DFT results

According to r2SCAN+rVV10, monoclinic Ba6Rh2Ag (C2/m) has a shear modulus of 6 GPa and a Young's modulus of 16 GPa. According to r2SCAN meta-GGA, trigonal LiScTeSe (P3m1) has an electronic permittivity by r2SCAN of 7.00. At the r2SCANh, of the electrons alone, at long wavelengths level, monoclinic K2SrTi10O22 (Cm) shows a birefringence of 0.159 and a refractive index of 2.139. According to Boltzmann equation in r2SCAN, KMg2Al3Si2O10F2 (C2) (temperature: 300, grain: 20) has a mean lattice thermal conductivity at 300 K by the Boltzmann equation in r2SCAN of 5.54 W/(m K), a lattice thermal conductivity in its worst direction at 300 K by the Boltzmann equation in r2SCAN of 1.15 W/(m K), a ratio of the best direction's lattice thermal conductivity to the worst's at 300 K by the Boltzmann equation in r2SCAN of 6.88, a mean width of the phonons, as a share of their frequency, at 300 K by the Boltzmann equation in r2SCAN of 1.50 %, a share of the lattice thermal conductivity that is tunnelling between modes at 300 K by the Boltzmann equation in r2SCAN of 8.11 % and a mean lattice thermal conductivity in r2SCAN at 300 K in grains of 20 nm of 2.95 W/(m K).